First-principles data

Rb₄AuBrCl₂ (space group I4/mmm) was studied in r²SCAN+rVV10, where its zz component of the Au electric-field-gradient tensor in its principal axis system equals 0.00 ×10²¹ V/m².
Within r²SCAN, V₁₂CrAl₃ (space group Pmmm) is found to have a Weiss temperature of -42 K.